DFT results

When a neutral sulfur vacancy (next to 1 Ca, 2 Pb and 3 Sr) in PbCaSr2S4 (P2/m) (32-atom supercell, elemental reference states) is calculated with HSE, the energy of formation is 3.8 eV.